DFT results

At the r²SCAN+D3(BJ) level, CSe2 (Pbcn, no. 60) (at 6 GPa) shows a calculated band gap of 1.05 eV.

At the PET-OMAD-S (machine-learned potential) level, Sn3Cd3Se4Te2 (C2/m, no. 12) shows a bulk modulus of 56 GPa.

At the r²SCAN+rVV10 level, AgSnGaF6 (P3) (remark: doubtful) shows a hole effective mass (harmonic mean over directions) of 5.725 m₀.

At the DFT-r2SCAN level, Au3Pt3Mn2 (Pmmm, no. 47) shows a cell volume per atom of 15.9 Å³ per atom.